amorphous In-Ga-Zn-O (In:Ga:Zn = 1:2:1), O atom (bonded to 1 In, 1 Ga and 2 Zn; 3.15 Å from the defect) at an O vacancy (charge 0; the missing O was bonded to 1 In and 2 Ga; nearest metals Ga at 1.5 Å, Ga at 1.8 Å, In at 2.9 Å, In at 2.9 Å and Zn at 3.2 Å)
functional: DFT (r2SCAN)
remark: such values missed their lab check; a learned potential made the glass
quadrupole coupling C_Q of ¹⁷O: -2.26 MHz
field-gradient asymmetry η: 0.71

amorphous In-Zn oxide (In:Zn = 1:5), O atom (bonded to 1 In and 3 Zn; 3.65 Å from the defect) at an O vacancy holding one H (charge -1; as H on metal; the missing O was bonded to 1 In and 3 Zn; nearest metals Zn at 1.6 Å, Zn at 1.9 Å, In at 2.1 Å, Zn at 2.5 Å and Zn at 3.1 Å)
functional: HSE06 on r2SCAN geometries
remark: such values missed their lab check; a learned potential made the glass; it may ionize in a larger cell; metals trap two of the electrons, and in HSE06 such forms are almost never as stable as charge +1
quadrupole coupling C_Q of ¹⁷O: -2.66 MHz

amorphous Ga-Zn oxide (Ga:Zn = 1:1), O atom (bonded to 1 Ga and 2 Zn; 3.97 Å from the defect) at an O vacancy holding two H (charge 0; as two H on metals; the missing O was bonded to 1 Ga and 2 Zn; nearest metals Ga at 1.8 Å, Zn at 2.0 Å, Zn at 2.1 Å, Zn at 2.8 Å and Zn at 3.7 Å)
functional: DFT (r2SCAN)
remark: such values missed their lab check; a learned potential made the glass
quadrupole coupling C_Q of ¹⁷O: 4.93 MHz
field-gradient asymmetry η: 0.41

amorphous In-Ga-Zn-O (In:Ga:Zn = 3:2:1), O atom (bonded to 2 In and 2 Zn; 3.69 Å from the defect) at interstitial H (charge +1; as a hydroxyl; nearest metals Zn at 2.4 Å, In at 2.5 Å, Zn at 2.5 Å, Ga at 2.6 Å and Zn at 2.7 Å)
functional: DFT (r2SCAN)
remark: such values missed their lab check; a learned potential made the glass
quadrupole coupling C_Q of ¹⁷O: 2.10 MHz
field-gradient asymmetry η: 0.56